* tetragonal Ba2 Cu4 O3 Sc1 (space group I4/mmm, no. 139): r2SCAN theoretical bandgap 0.00 eV
* tetragonal Al2 Cu1 Li1 Te4 (space group I-4, no. 82): r2SCAN+rVV10 net magnetic moment μ 0.00 μB per atom
* hexagonal Fe3 Ga1 Ge2(10-10) slab (space group P6/mmm, no. 191): r2SCAN WF 4.53 eV
* rhombohedral Ni6 O9 W1 (space group R-3, no. 148): r2SCAN+U net magnetic moment μ 0.00 μB per atom
* tetragonal C1 Co1 Lu1 (space group P42/mmc, no. 131): r2SCAN volume per atom 14.2 Å³/atom
* trigonal C1 S1 Se1 Ta2 (space group P3m1, no. 156): r2SCAN+rVV10 shear elastic modulus 57 GPa, modulus of elasticity in tension 137 GPa
* orthorhombic Ag4 Ba3 (space group Immm, no. 71): r2SCAN+rVV10 average surface energy of the equilibrium crystal shape 0.54 J m-2, percentage area of the main crystallographic form in the equilibrium habit 41 %, ECS flatness 1.44, elongation of the Wulff shape 1.05, Wadell sphericity of the Wulff polyhedron 0.90, ΔEf (5 nm particle) -0.089 eV atom⁻¹
* Zn3N2 (space group Ia-3), (111) surface: r2SCAN surface energy 0.86 J m-2
* trigonal Ba1 Cs2 Te2 (space group P-3m1, no. 164): HSE06 theoretical min. direct gap 2.98 eV, bandgap calculated with spin–orbit coupling (SOC) 2.60 eV
* orthorhombic As3 Mn4 Te1 (space group Cmmm, no. 65): r2SCAN D_calc 6.09 g/cm^3, formation energy ΔEcp relative to the most competing phases 104 meV per atom, cohesive energy Ec 3.36 eV atom⁻¹, DOS at EF 0.31 per eV per atom
* HfTi2O6 (space group P-31m): HSE06 theoretical min. direct gap 4.53 eV, bandgap calculated with spin–orbit coupling (SOC) 4.25 eV
* Sr3BiI3 (space group Pm-3m): r2SCAN+rVV10 formation energy per atom -1.70 eV atom⁻¹